Crystal, Space group, Case, Theory, Remark, Result, expt.
orthorhombic tridymite (silicon dioxide), C2221, -, r2SCAN meta-GGA, -, theoretical band gap 6.15 eV, SiO2 (phase not stated): band gap = 9.0 eV (indirect)
ordered WSe1.5S0.5, -, "2D sheet, uniaxially strained by +2% along a shortest lattice vector", WC, -, E_vac − E_VBM 5.43 eV, -
MoSTe, R3m, -, PBE+D2, -, volume 21.2 Å³/atom, -
HfNb3C4, Pmmn, -, MACE-MPA-0 (machine-learned potential), -, compression modulus 314 GPa, -
Ni2CoMn3P3, Amm2, -, DFT (PBEsol), doubtful: it includes the strain energy of another functional's geometry, heat of formation -0.64 eV per atom, -
InCsClBr, P4mm, -, MACE-MPA-0 (machine-learned potential), without LO-TO splitting, top zone-centre optical mode 111 cm-1, -
rock-salt zirconium mononitride, -, +1.5% uniaxial strain parallel to [001], DFT (PBEsol), -, DOS near E_F (about ±0.2 eV) 0.333 states/eV per atom; avg. Fermi velocity v_F 10.11 10⁵ m/s; E_strained − E_unstrained 4.152 meV atom⁻¹; uniaxial stress σ (positive in tension) 7.487 GPa, -
Ga3Au3S2Se4, -, 2D sheet, DFT (PBE), -, DOS near E_F (about ±0.2 eV) 0.424 states/eV per atom, -
WNb2Ta2C5, R-3m, biaxially strained by -2% in the (0001) plane, PET-MAD-S 1.6 (machine-learned potential), -, E_strained − E_unstrained 10.94 meV atom⁻¹; direction-averaged in-plane stress σ_ip (positive for tension) -8.283 GPa, -
BiLi2AsF12, P-1, -1% uniaxial strain parallel to [001], DFT (PBE), -, longest Li–neighbour distance in the first coordination sphere 2.140 Å; mean transverse normal strain 0.109 %, -
ZnMnW, Ama2, -, DFT (PBE), -, DOS near E_F (about ±0.4 eV) 0.961 states/eV per atom, -
potassium tantalum oxide, Pm-3m, biaxially strained by -2% in the (001) plane, SevenNet-l3i5 (machine-learned potential), without LO-TO splitting, top zone-centre optical mode 579 cm-1, "unstrained KTaO3 (cubic perovskite, Pm-3m): highest zone-centre phonon = 838 cm⁻¹ (232 K, infrared reflectance)"
ordered Hf0.5Ti0.5O2, Cm, +1% uniaxial strain parallel to [010], PET-OMat-S (machine-learned potential), -, volume 13.6 Å³/atom, -
Rh2CdO4, Fd-3m, -, DFT (PBEsol), -, theoretical band gap 0.73 eV, -
GaBAs2, R3m, -, DFT (PBEsol), -, lowest optical-branch frequency at the BZ center (negative for an imaginary mode) 78.86 cm-1, -
HfMg2, Fd-3m, -, DFT (PBEsol), -, volume 21.0 Å³/atom, -
cubic SrHfO3, Pm-3m, -, r2SCAN meta-GGA, -, volume 14.0 Å³/atom, -
r-boron nitride, -, -, vdW-DF-cx, -, lowest optical-branch frequency at the BZ center (negative for an imaginary mode) 697.2 cm-1, -
Cs4ZnPAs, R3m, -, MACE-MPA-0 (machine-learned potential), -, heat of formation -0.39 eV per atom, -
GaB3P4, P-43m, -, WC, -, volume 13.7 Å³/atom, -
Hf3Ge2, P4/mbm, +2.4% uniaxial strain parallel to [110], DFT (PBEsol), -, DOS near E_F (about ±0.2 eV) 0.685 states/eV per atom; E_strained − E_unstrained 6.493 meV atom⁻¹; uniaxial stress σ (positive in tension) 4.408 GPa, -
RuMnO3, R3c, -, RPBE, doubtful, DOS near E_F (about ±0.2 eV) 0.398 states/eV per atom; spin polarization near the Fermi level 97.88 %; largest single-site spin moment (m_max) 3.526 μB, -
SnTiSe, P3m1, constrained to the TiSnS lattice, WC, -, DOS near E_F (about ±0.2 eV) 0.509 states/eV per atom; avg. Fermi velocity v_F 4.427 10⁵ m/s, -
CuPt-ordered Ga0.5Al0.5As, -, -, r2SCAN meta-GGA, -, "orientationally averaged effective hole mass (harmonic average) 0.180 m0; Hill shear modulus 45.90 GPa; E_VRH 114.2 GPa; Voigt-Reuss-Hill Poisson ratio ν_VRH 0.244; hardness (Vickers, empirical estimate) 6.930 GPa", -